First-principles data

When the (100) surface of Ta2Ni3 [P4/nmm] (9.4 Å film) is calculated with HSE, the work function Φ is 4.22 eV. We ran GGA-PBEsol on cubic Sc6SnGeN [F-43m] and found that its atomic volume is 18.7 Å3/atom.